Computed values

FrRb3TeSe (I212121) | DFT-HSE06 | atomic volume: 51 A^3/atom